Calculated properties

## (11-20)-oriented w-BN surface, 3.8-Å-thick slab
DFT (PBE) results
mean distance to the closest neighbouring atom: 1.461 Å
slab thickness d between the centres of the outermost atoms: 2.531 Å
shortest interatomic distance: 1.417 Å